crystal	space group	system	functional	result
HfZrTiN3	P3m1	Nb_Ti defect, site fraction 1/4	DFT (r2SCAN)	lattice constant a 3.169 Å; lattice constant c 7.700 Å; mean distance from the doped site to its 6 nearest neighbours 2.235 Å; change in volume per atom 0.796 %
TaZrCu	I4mm	-	DFT (PBEsol)	lattice constant a 2.880 Å; lattice constant c 12.23 Å
TiTaGe2Si2	C2	-	DFT (PBEsol)	lattice constant a 4.869 Å; lattice constant b 8.417 Å; lattice constant c 4.978 Å; density 8.026 g/cm³; mean distance to the nearest neighbour 2.573 Å; β of the conventional cell 119.2 °
HfMoN2	P-6m2	-	DFT (PBEsol)	lattice constant a 2.929 Å; lattice constant c 5.778 Å; density 11.70 g/cm³; mean distance to the nearest neighbour 2.189 Å; mean distance from Hf to its 6 nearest neighbours 2.298 Å